Compound & Symmetry & Case & Method & Result \\
\hline
Pd₇Ag & Fm3̄m, #225 & neutral palladium vacancy (next to 2 Ag and 10 Pd), periodic cell with 32 atoms & PBEsol & DOS near E_F (about ±0.4 eV) 1.375 states/eV per atom \\
VSnO₄ & I4₁md, #109 & - & PET-OMat-S (machine-learned potential) & G_VRH 90.26 GPa; Hill Young's modulus E_H 234.8 GPa; elastic constant C11 400.3 GPa; elastic constant C12 20.49 GPa; elastic constant C13 143.4 GPa; elastic constant C33 366.7 GPa \\
Sc5GeS4 & I4/m & (001) surface, 10.4 Å film & PBEsol & surface energy γ 0.69 J m⁻² \\
Ti₄Au₄AlTl₃ & P4̄3m, #215 & - & PBEsol & bulk modulus B 117 GPa \\